V4Al5 (I4/mmm), Mn substituting for V, 1 in 12
functional: r²SCAN
remark: doubtful
max. atomic spin moment ms: 3.458 Bohr magnetons